Calculated properties

With WC, we obtain for the (10-10) surface of hexagonal UHg2 in P6/mmm, #191 (8.8 Å film) an electronic DOS in a window of about ±0.2 eV centered on the Fermi energy of 2.031 states/eV per atom, a spin polarization near the Fermi level of 53.88 % and a maximum spin magnetic moment on a single atom of 2.725 μ_B. Calculations on the (110) surface of orthorhombic RbKS in Pnma, #62 (10.6 Å film) with r²SCAN yield a CBM depth below vacuum of 1.00 eV.